BeCdSn2P4 in I-4, at 600 K
functional: r2SCAN
frequency below which heat is carried (50%): 41 cm-1
frequency below which heat is carried (90%): 89 cm-1

monoclinic ZnPbP2O7 in P21/c
functional: r2SCAN
highest polar longitudinal frequency: 1184 cm-1

hexagonal ZnTe in P63mc
functional: r²SCAN with spin–orbit coupling
undoped Seebeck coefficient (a, 900 K): -580 μV/K

rock-salt YN
functional: r2SCAN
band edge's slope at 300 K (conduction edge at a fixed lattice): 0.16 meV/K
band edge's zero point shift (conduction edge at a fixed lattice): 0.00 meV
band edge's shift at 300 K (conduction edge at a fixed lattice): 33 meV